Computed values

Q: What does LDA give for RbLi4La [P6/mmm] (ε_[0001] = -3%, uniaxial)?
A: The lowest optical phonon at the zone centre (negative if imaginary) is 41.54 cm⁻¹.